Computed values

| crystal | space group | system | method | remark | result |
|---|---|---|---|---|---|
| CoPt2Cu3 | Pmmm | - | EAM (force field) | without LO-TO splitting | highest optical phonon frequency at Γ 261 cm-1 |
| Mg5Hg2Se7 | R3m | - | HSE | - | calculated lowest direct bandgap 1.493 eV |
| Ge1 O4 Si1 | Cmmm, no. 65 | in the SnSiO4 lattice | HSE | - | calculated lowest direct bandgap 2.958 eV |
| Mg2MnWO6 | P21/c | spins ferromagnetic | GAM | - | enthalpy of formation -1.89 eV per atom |
| Ga5 N2 P3 | R3m, no. 160 | - | r²SCAN | - | calculated band gap Eg 0.00 eV |
| CsRb2MnO4 | I-4 | - | PET-OMat-S (machine-learned potential) | - | single-crystal elastic constant C11 39.93 GPa; single-crystal elastic constant C12 20.39 GPa; single-crystal elastic constant C13 25.94 GPa; single-crystal elastic constant C33 39.52 GPa; single-crystal elastic constant C44 -3.86 GPa |
| Y2OsPt3Si4 | P-4m2 | +2.4% biaxial strain in the (001) plane | HISS+SOC | - | calculated band gap Eg 0.00 eV |
| S1 Se7 Sn3 Ti1 | P3m1, no. 156 | - | PBEsol+DMFT | - | largest long-lived d-shell local moment in the paramagnetic state 0.028 μ_B; instantaneous d-shell moment (maximum over sites) 1.437 μ_B |